{"compound": "Si3H8* → SiH3SiHSiH3* + H* on F-precovered, Si-terminated Mo3Si(110) (14.8 F/nm²)", "system": "A = 1.35 nm²", "method": "optB88-vdW//rev-vdW-DF2", "remark": "not checked against measurements; the surface itself rearranges; the layer rearranges into a lower form than its reference; it may split as it lands; may include a further rebuilding of the surface", "energy change of the surface reaction, each species adsorbed on its own [eV]": 0.35}
{"compound": "loss of one CH3CH(CH2)CH3 ligand from Al(CH3CH(CH2)CH3)2Cl* to form Al(CH3CH(CH2)CH3)Cl* and CH3CH(CH2)CH3* on aluminum-terminated Ni2Al3(10-11)", "method": "optB88-vdW//rev-vdW-DF2", "remark": "this method puts whole depositions too far uphill", "energy change of the surface reaction, each species adsorbed on its own [eV]": -0.31}
{"compound": "amorphous Si3N4 with 4.3 NH2 and 4.3 NH per nm²", "system": "etch step (*N)3Si(NH2) + HF(g) + HF(g) → (*N)3SiF + HF(g) + NH3(g) (HF replacing NH2, with a second HF as the proton's relay), at the Si that starts bonded to N at 1.72, N at 1.75, N at 1.77 and N at 1.77 Å, whose 1.72 Å bond breaks, 1.16 nm² cell", "method": "HSE06-D3(BJ)//r²SCAN+rVV10", "remark": "not checked against measurements; its edge-sharing tetrahedra may be unusually reactive; one patch of a glass that a learned potential made; one site of one small amorphous model; the surface is metastable, as it has a lower form", "overall reaction energy (isolated reactants to isolated products) [eV]": -0.95, "reaction energy before product desorption (relative to isolated reactants) [eV]": -1.85, "E(both gaseous products desorbed) − E(both adsorbed) [eV]": 0.90}
{"compound": "elementary step cyclo[CCH2CHCHCCH2CHCH]* → cyclo[CCH2CHCHCCHCHCH]* + H* on the Rh(100) surface", "method": "RPBE//rev-vdW-DF2", "remark": "not checked against measurements", "energy change of the surface reaction, each species adsorbed on its own [eV]": -0.03}
{"compound": "Ru(chd)(CO)3* → Ru(cyclo[CH2CHCHCHCHCH])(CO)3* + H* on Ru(10-15)/CO (5.9 CO per nm²)", "system": "1.69 nm² cell, chd: 1,3-cyclohexadiene", "method": "optB88-vdW//rev-vdW-DF2", "remark": "this method puts whole depositions too far uphill; an adsorbate's ring lies on the surface, and has nearly left its metal; an adsorbed state may be short-lived", "energy change of the surface reaction, each species adsorbed on its own [eV]": -0.89}
{"compound": "Si(100) (2×1) surface with two H per dimer, one on each dimer atom", "system": "reaction Si-H* + MnCp2 → Si-Mn(C5H5)* + CpH (ligand exchange on a hydrogen-ended surface), surface supercell of 1.18 nm²", "method": "RPBE//r²SCAN+rVV10", "remark": "not checked against measurements; the path was followed in a higher electronic state", "energy of the adsorbed products relative to the separated reactants, before desorption [eV]": 0.23, "desorption energy of the gas-phase product [eV]": -0.09}
{"compound": "(111) surface of germanium with every outermost atom terminated by a single hydrogen atom", "system": "etch step (*Ge)SiHF2 → *GeH + SiF2(g) (SiF2 leaving), in-plane cell area of 1.25 nm²", "method": "rev-vdW-DF2//r²SCAN+rVV10", "remark": "r2SCAN+rVV10 missed its lab check on desorption", "rxn energy (to sep. products) [eV]": 1.66}
{"compound": "CH3NH* dissociating to CH3* + NH* on Al/Cu-terminated η2 CuAl(001) in the b < c < a axis convention", "method": "RPBE//rev-vdW-DF2", "remark": "not checked against measurements", "energy change of the surface reaction, each species adsorbed on its own [eV]": -0.06}
{"compound": "the reaction CH3OH* + Cl* → CH3O* + HCl* on Mo(110) precovered with 8.9 Cl per nm²", "system": "1.12 nm² cell", "method": "rev-vdW-DF2", "remark": "not checked against measurements; the layer rearranges into a higher form than its reference, and a lower one may exist", "energy change of the surface reaction, each species adsorbed on its own [eV]": -0.12}
{"compound": "elementary step cyclo[C(CH3)CH2CH2CH2CH2]* → cyclo[C(CH3)CH2CH2CH2CH]* + H* on the Ir(100) surface", "method": "RPBE//rev-vdW-DF2", "remark": "not checked against measurements", "energy change of the surface reaction, each species adsorbed on its own [eV]": -0.53}
{"compound": "hydrogen-terminated 4H-SiC(0001) with one Si-H bond per top-layer Si atom", "system": "etch step (*C)2SiH2 + H(g) → (*C)SiH2• + *CH (H• breaking the Si-C back bond, from the C side; once the site has reacted with 1 H2), in-plane cell area of 0.98 nm²", "method": "rev-vdW-DF2//r²SCAN+rVV10", "remark": "not checked against measurements; on the hexagonally stacked one of this polytype's two terraces", "ΔE_r for the best of the sites examined (separated reactants to product) [eV]": -0.65}
{"compound": "the reaction TaBr* → Ta* + Br* on Al-terminated Al3Ta(110) precovered with 2.9 I per nm²", "system": "1.4 nm² cell", "method": "optB88-vdW//rev-vdW-DF2", "remark": "this method puts whole depositions too far uphill; an adsorbed state may be short-lived", "energy change of the surface reaction, each species adsorbed on its own [eV]": 0.10}
{"compound": "otherwise bare InP(001)(2×4) mixed-dimer surface", "system": "reaction C(CH3)3* → H* + CH2C(CH3)2(g) (β-hydride elimination; the group's β H atom goes to a surface P atom that is bonded to its site) at the two atoms of one dimer (In-C(CH3)3 and bare P), surface supercell of 2.77 nm²", "method": "r²SCAN+rVV10", "remark": "not checked against measurements", "net reaction energy to the desorbed, separated products [eV]": 0.58, "ΔE_rxn (adsorbed products, before desorption) [eV]": -0.15, "desorption energy of the gas-phase product [eV]": 0.73}
{"compound": "porous organosilicate glass (SiCOH) with two methyl groups to three Si (modelled as Si27C18O45H54)", "system": "reaction Si-CH3 + CH3OH → Si-OCH3 + CH4 of one molecule with one Si-CH3 bond, at one 1.83 Å bond picked as typical, with the attacked Si bonded to 3 O and 1 C, and the leaving C to 3 H and 1 Si at angles of 110°, 110° and 112° to the bond", "method": "rev-vdW-DF2 on r²SCAN+rVV10 geometries", "remark": "the same calculation in r2SCAN+rVV10 missed its lab check on reaction energies; the glass is a bond-switching model", "reaction energy E_rxn (w.r.t. the isolated molecule and bare glass, by-product outgassed, negative if downhill) [eV]": -1.10}
{"compound": "the reaction SiClF2* → SiF2* + Cl* on Si/Ti-terminated Ti5Si3(0001)", "method": "r²SCAN+rVV10//rev-vdW-DF2", "remark": "not checked against measurements; run without spin, with rev-vdW-DF2's change with spin added; the program warned about an electronic state", "energy change of the surface reaction, each species adsorbed on its own [eV]": -1.27}
{"compound": "amorphous phase of GeSe", "system": "reaction Ge-Ge + HF → Ge-F + H-Ge of one molecule with one Ge-Ge bond, one typical site, d(Ge–Ge) = 2.55 Å, attacked Ge bound to 2 Se + 2 Ge, leaving Ge to 3 Se + 1 Ge, ∠(attacked–leaving–neighbor) = 105°, 115°, 132°", "method": "r²SCAN on r²SCAN+rVV10 geometries", "remark": "the same calculation in r2SCAN+rVV10 missed its lab check on reaction energies; a learned potential made the glass", "reaction energy relative to the gas-phase molecule and the pristine glass (negative = exothermic) [eV]": 0.19}
{"compound": "the reaction CH3C(CH2)CH3* → CH3C(CH)CH3* + H* on Ni(111)", "method": "rev-vdW-DF2", "remark": "not checked against measurements", "energy change of the surface reaction, each species adsorbed on its own [eV]": -0.02}
{"compound": "hydrogenated a-SiCN containing 21 atom % H (Si46N32C26H28 supercell)", "system": "reaction Si-N + H2 → Si-H + H-N of one molecule with one Si-N bond, one 1.87 Å bond picked for low TS energy and forming Si–N–Si angles of 108° and 133°, with 3 N and 1 C on the attacked Si and 3 Si on the leaving N", "method": "r²SCAN+rVV10", "remark": "this method missed its lab check on reaction energies; the glass is a bond-switching model; this glass's gap and easiest reactions may be those of defects", "reaction energy relative to the gas-phase molecule and the pristine glass (negative = exothermic) [eV]": -0.71}
{"compound": "Pt(PF3)(ads) → Pt(ads) + PF3(ads) on PtSi(011) (b < a < c), Si termination, Si precoverage 10.1 nm⁻²", "system": "A = 1.58 nm²", "method": "rev-vdW-DF2", "remark": "this method puts whole depositions too far uphill; the surface itself rearranges", "energy change of the surface reaction, each species adsorbed on its own [eV]": 0.78}
{"compound": "the reaction Ta((CH3)3CN)(HN(CH3)2)(N(CH3)2)2(NH)* → Ta((CH3)3CN)(N(CH3)2)2(NH)* + HN(CH3)2* on N-terminated ε-TaN(10-11)", "method": "optB88-vdW//rev-vdW-DF2", "remark": "this method puts whole depositions too far uphill", "energy change of the surface reaction, each species adsorbed on its own [eV]": -1.73}
{"compound": "amorphous WO3", "system": "reaction W-O + HCl → W-Cl + H-O of one molecule with one W-O bond, at one 1.76 Å bond picked for a low product, with the attacked W bonded to 5 O, and the leaving O to 2 W at an angle of 126° to the bond", "method": "r²SCAN on r²SCAN+rVV10 geometries", "remark": "the same calculation in r2SCAN+rVV10 missed its lab check on reaction energies; a learned potential made the glass; its cells are open ones, with large voids; the search is unsure in glasses with a metal; the molecule splits at another bond first", "reaction energy relative to the gas-phase molecule and the pristine glass (negative = exothermic) [eV]": -1.05}
{"compound": "amorphous phase of In2O3", "system": "reaction In-O + HCl → In-Cl + H-O of one molecule with one In-O bond, one typical site: 2.24 Å bond, attacked In with 6 O neighbors, leaving O with 4 In neighbors, angles to the bond 90°, 110° and 167°", "method": "r²SCAN on r²SCAN+rVV10 geometries", "remark": "the same calculation in r2SCAN+rVV10 missed its lab check on reaction energies; a learned potential made the glass; other bonds change too; the search is unsure in glasses with a metal; the molecule falls apart with no barrier; includes a lasting rearrangement of the glass", "reaction energy relative to the gas-phase molecule and the pristine glass (negative = exothermic) [eV]": 1.66}
{"compound": "SiHCl3* → SiCl3* + H* on O-precovered, Si-terminated tetragonal WSi2(112) (12.9 O/nm²)", "system": "A = 1.24 nm²", "method": "rev-vdW-DF2", "remark": "not checked against measurements; the surface itself rearranges; may include a further rebuilding of the surface", "energy change of the surface reaction, each species adsorbed on its own [eV]": -0.34}
{"compound": "the reaction Al(C2H5)2(dmap)* → Al(C2H5)2* + dmap* on Al-terminated NiAl(100)", "system": "dmap: 1-dimethylamino-2-propoxide", "method": "rev-vdW-DF2", "remark": "this method puts whole depositions too far uphill", "energy change of the surface reaction, each species adsorbed on its own [eV]": -0.24}
{"compound": "CH3C(C)(CH3)NH2* fragmentation step giving CH3C(C)CH3* + NH2* on an W(110) slab", "method": "r²SCAN+rVV10//rev-vdW-DF2", "remark": "not checked against measurements", "energy change of the surface reaction, each species adsorbed on its own [eV]": -0.58}
{"compound": "cleavage of HN(CH3)2* into N(CH3)2* and H* on the Al/Cu-terminated (101) surface of θ-phase CuAl2", "method": "RPBE//rev-vdW-DF2", "remark": "not checked against measurements", "energy change of the surface reaction, each species adsorbed on its own [eV]": -0.06}
{"compound": "fluorinated (0001)-oriented alpha-phase Al2O3, fluorine areal density 15.3×10¹⁴ cm⁻²", "system": "ligand transfer F* + BI3 → I* + BFI2, which hands I to a top Al atom (originally bonded to 3 O and 3 F), cell area 1.37 nm²", "method": "HSE06-D3(BJ)//r²SCAN+rVV10", "remark": "not checked against measurements; a surface atom is also pulled from its site", "ΔE from separated reactants to adsorbed products, prior to desorption [eV]": 1.46}
{"compound": "borophosphosilicate glass with three B and two P to 14 Si (modelled as Si28B6P4O75)", "system": "reaction Si-O + H2S → Si-SH + H-O of one molecule with one Si-O bond, lowest found in a search over such bonds", "method": "r²SCAN+rVV10", "remark": "this method missed its lab check on reaction energies; the glass is a bond-switching model", "reaction energy relative to the gas-phase molecule and the pristine glass (negative = exothermic) [eV]": 0.06}
{"compound": "α-cristobalite SiO2(101) with 4.9 single silanols per nm²", "system": "reaction O-H* + O-Sn(NMe2)3* → (O)2Sn(NMe2)2* + HNMe2 (later ligand exchange; following O-H* + Sn(NMe2)4 → O-Sn(NMe2)3* + HNMe2; the grafted Sn is bonded to one O of the surface), 1.63 nm² cell", "method": "rev-vdW-DF2//r²SCAN+rVV10", "remark": "not checked against measurements", "E(separated products) − E(initial state) [eV]": 0.08, "ΔE_rxn to the separated products at the best site found [eV]": -0.05, "reaction energy with the products still adsorbed [eV]": -0.16, "E_des of the gas-phase product [eV]": 0.23}
{"compound": "amorphous Si2N2O with 1.7 NH2, 3.4 OH and 3.4 NH per nm²", "system": "reaction NH2* + MeOH → OMe* + NH3 (surface group's replacement), simulation cell of area 1.18 nm²", "method": "HSE06-D3(BJ)//r²SCAN+rVV10", "remark": "not checked against measurements; its edge-sharing tetrahedra may be unusually reactive; one patch of a glass that a learned potential made", "overall reaction energy ΔE (isolated reactants → isolated products) [eV]": -0.33, "reaction energy ΔE_r before product desorption, referenced to the separated reactants [eV]": -0.65, "E_des of the gas-phase product [eV]": 0.32}
{"compound": "Pt(CH2CHCH2)_ads → Pt_ads + CH2CHCH2_ads on platinum (111)", "method": "RPBE//rev-vdW-DF2", "remark": "this method puts whole depositions too far uphill", "energy change of the surface reaction, each species adsorbed on its own [eV]": 0.58}
{"compound": "the reaction HfNBr* → HfBr* + N* on Hf/N-terminated HfN(100)", "method": "optB88-vdW//rev-vdW-DF2", "remark": "this method puts whole depositions too far uphill", "energy change of the surface reaction, each species adsorbed on its own [eV]": 2.83}